Simulation summary

ZrPd5Ag2 intermetallic (I4/mmm, #139) was studied in EAM (force field), where its lowest zone-center optical phonon frequency (negative if imaginary) equals 81.86 1/cm.
Within PET-OMat-S (machine-learned potential), Zn4TaNbO9 (zinc tantalum niobium oxide) (P3c1, #158) is found to have a lowest zone-center optical phonon frequency (negative if imaginary) of 51.52 1/cm.
A freestanding sheet of zirconium disulfide (constrained to the SnS2 lattice) was studied in r2SCAN meta-GGA, where its lowest zone-center optical phonon frequency (negative if imaginary) equals 160.6 1/cm.
Within r2SCAN meta-GGA, Au4Ag2Cd3 intermetallic (C2/m, #12) is found to have a lowest zone-center optical phonon frequency (negative if imaginary) of 20.97 1/cm.
Hf8Mo (I4/mmm) was studied in DFT (PBEsol), where its lowest zone-center optical phonon frequency (negative if imaginary) equals -47.27 1/cm.
Within r2SCAN meta-GGA, Ti2CoAl5 intermetallic (P4/mmm, #123) (remark: doubtful) is found to have a lowest zone-center optical phonon frequency (negative if imaginary) of 160.0 1/cm.
MnRh5Cu2 (I4/mmm) was studied in DFT (PBEsol), where its lowest zone-center optical phonon frequency (negative if imaginary) equals 129.6 1/cm.
Within PET-OMat-S (machine-learned potential), Ta6NiAl intermetallic (Pm-3, #200) is found to have a lowest zone-center optical phonon frequency (negative if imaginary) of 74.64 1/cm.
Sb2O3 (Pccn) (-0.75% uniaxial strain along [001]) was studied in DFT (PBEsol), where its lowest zone-center optical phonon frequency (negative if imaginary) equals 28.88 1/cm, its ε∞ (isotropic average) equals 5.743 and its mean long-wavelength refractive index equals 2.397. In the lab, unstrained Sb2O3 (orthorhombic, Pccn) shows a refractive index of 2.35 (at 589 nm).
IrCuCdGa intermetallic (I-4m2, #119) was studied in PET-MAD-S 1.6 (machine-learned potential), where its lowest zone-center optical phonon frequency (negative if imaginary) equals 101.6 1/cm.
Co5Fe3 intermetallic (Cmmm, #65) was studied in DFT (PBEsol), where its lowest zone-center optical phonon frequency (negative if imaginary) equals 126.5 1/cm.
Sc3Ta2N5O2 (I4/mmm) was studied in MACE-MPA-0 (machine-learned potential), where its lowest zone-center optical phonon frequency (negative if imaginary) equals -267.6 1/cm.
Ir5Sn2 intermetallic (P4/mmm, #123) was studied in HISS (remark: doubtful: it relaxed to a cell whose proportions differ from the given one's by over 8%), where its lowest zone-center optical phonon frequency (negative if imaginary) equals 75.16 1/cm.
TiIr3SiGe (P-6m2, #187) was studied in MACE-MPA-0 (machine-learned potential), where its lowest zone-center optical phonon frequency (negative if imaginary) equals -157.8 1/cm.
AuAg2Sn4 intermetallic (C2/m, #12) was studied in PET-OMat-S (machine-learned potential), where its lowest zone-center optical phonon frequency (negative if imaginary) equals 31.99 1/cm.
Within DFT (PBEsol), Si3C2Sn (P3m1) is found to have a lowest zone-center optical phonon frequency (negative if imaginary) of 62.50 1/cm.
Within WC, AuInGeSe4 (I-4, #82) is found to have a lowest zone-center optical phonon frequency (negative if imaginary) of 30.62 1/cm.
Within PET-OMat-S (machine-learned potential), Na3PuO4 (sodium plutonium oxide) (Fmmm, #69) is found to have a lowest zone-center optical phonon frequency (negative if imaginary) of 23.47 1/cm.
Within MACE-MPA-0 (machine-learned potential), ScSbLa2O6 (R3, #146) is found to have a lowest zone-center optical phonon frequency (negative if imaginary) of 55.29 1/cm.
Within MEAM (force field), Mg2Y3 intermetallic (P4/mmm, #123) is found to have a lowest zone-center optical phonon frequency (negative if imaginary) of 45.73 1/cm.
Within DFT (PBEsol), UCd2P2O10 (C2/m) is found to have a lowest zone-center optical phonon frequency (negative if imaginary) of 56.84 1/cm.
A sheet of PbFI (+1% uniaxial strain in its plane, at right angles to a shortest lattice vector) was studied in SevenNet-0 (machine-learned potential), where its lowest zone-center optical phonon frequency (negative if imaginary) equals 31.72 1/cm.
Hg3Se2Te (P31m, #157) was studied in PET-OMAD-S (machine-learned potential), where its lowest zone-center optical phonon frequency (negative if imaginary) equals 15.55 1/cm.
Within PET-OMat-S (machine-learned potential), CaLa2Zn6 intermetallic (P6/mmm, #191) is found to have a lowest zone-center optical phonon frequency (negative if imaginary) of 62.95 1/cm.